Simulation summary

SrB3C3 (Pm-3n, #223) / DFT-PBEsol / fully quasi-harmonic average linear thermal expansivity at 300 K using the PBEsol functional: 6.3 ppm/K / PBEsol percentage of the other modes' thermal expansion cancelled at 300 K by phonons that stiffen on expansion: 0.0 % / isochoric thermal pressure coefficient γV (PBEsol, 300 to 1000 K): 6.07 MPa/K
Ti2AlB2 (Cmmm) / PBEsol, fully quasi-harmonic / fully quasi-harmonic average linear thermal expansivity at 300 K using the PBEsol functional: 7.6 ppm/K